DFT results

formula & symmetry & system & theory & remark & top optical phonon [cm-1] \\
\hline
monoclinic AuCuTlRbI$_{4}$ & No. 5 & +0.5% uniaxial strain along [100] & r2SCAN & without LO-TO splitting & 242 \\
Sr2GeO4 & I4/mmm & -1% biaxial strain in the (001) plane & PBEsol & without LO-TO splitting & 635 \\